Formula	Space group	Case	Functional	Remark	Substitution energy E_sub [eV]
eta-Cu2Ti4O	-	Ge substitutional on Cu, on 1 of 8 sublattice sites	DFT (LDA)	doubtful: it includes the strain energy of another functional's geometry	-1.23
CdAg4Ge2S7	Cc	Pd substitutional on Ag (site 4 of 4), on 1 of 8 sublattice sites	PET-OMat-S (machine-learned potential)	-	0.66
TiCr2	Fd-3m	Zr substituting for Cr, 1 in 16	DFT-HSE06	-	1.12
La2Ni2SbP	P-6m2	Au substituting for Ni (next to 3 Sb), 1 in 8	PET-OMat-S (machine-learned potential)	-	0.13
ScGa3Al3N7	Cm	Zn substituting for Al (site 2 of 3), 1 in 9	DFT-PBEsol	-	4.34
Bi2O2Te	I4/mmm	Ta substitutional on Bi, on 1 of 10 sublattice sites	DFT-PBEsol	-	-1.18
Zn3SSeTe	Pm	Sb substitutional on Te (site 1 of 2), on 1 of 4 sublattice sites	PBEsol+D3(BJ)	doubtful: it includes the strain energy of another functional's geometry	1.46
SnHfS3Se	P-1	Cl substitutional on S (site 1 of 3), on 1 of 12 sublattice sites	BEEF-vdW	doubtful: it includes the strain energy of another functional's geometry	-0.27
CoTa2	I4/mcm	Sb substitutional on Ta, on 1 of 16 sublattice sites	r2SCAN+SOC	doubtful: it includes the strain energy of another functional's geometry	0.67
AlCs2F5	P4/mmm	Ga substitutional on Al, on 1 of 4 sublattice sites	DFT (LDA)	doubtful: it includes the strain energy of another functional's geometry	3.77
ordered Ge0.25Si0.75	Pm	Bi substitutional on Ge (next to 3 Ge and 1 Si), on 1 of 8 sublattice sites	WC	doubtful: it includes the strain energy of another functional's geometry	1.34
Y4O	Pm-3m	F substituting for O, 1 in 8	DFT (LDA)	doubtful: it includes the strain energy of another functional's geometry	0.92